According to rev-vdW-DF2, neutral interstitial vanadium in WVS4 in No. 187 (24-atom supercell) (remark: doubtful: the cells may differ in a second way, such as a distortion that only some of them made, so their differences needn't come from the stated change) has a density of states within about 0.4 eV of the Fermi level of 0.359 states/eV per atom.
At the DFT (PBE) level, the Ga_Ti defect in orthorhombic BTO (25% Ga-doped) shows a lattice constant a of 4.017 Å, a lattice constant b of 5.743 Å, a lattice constant c of 5.750 Å, a mean distance from the doped site to its 4 nearest neighbours of 2.054 Å and a change in volume per atom of -1.572 %.
According to DFT (PBEsol), the Ti_Mo defect in Ta2W2Mo in No. 160 (1 of 7 replaced) has a lattice constant a of 4.520 Å, a lattice constant c of 13.79 Å, a mean distance from the doped site to its 8 nearest neighbours of 2.776 Å and a change in volume per atom of 0.109 %.
At the DFT (PBE) level, the (110) surface of Heusler Ni2MnSn in Fm-3m (8.6 Å film) shows a net moment of 1.08 μB/atom.
According to DFT (PBE), the (100) surface of In2AlAs3 in I-4m2 (4.2 Å film) (remark: doubtful: it includes the strain energy of another functional's geometry) has a surface energy of 0.42 J/m2.
At the DFT (PBEsol) level, the (001) face of HZO in No. 4 (5.2 Å slab) shows a mean distance to the nearest neighbour of 1.976 Å, a distance between the film's outermost nuclei of 4.284 Å and a shortest distance between two atoms of 1.929 Å.
At the DFT-LDA level, a 2D slab of alpha-tin monoxide in No. 129 (4-layer) shows a cleavage energy of 0.58 J/m2.
According to DFT (PBEsol), the (010) surface of Ni2GeSi in Pmc21 (16.9 Å film) has a mean distance to the nearest neighbour of 2.284 Å, a distance between the film's outermost nuclei of 15.41 Å and a shortest distance between two atoms of 2.215 Å.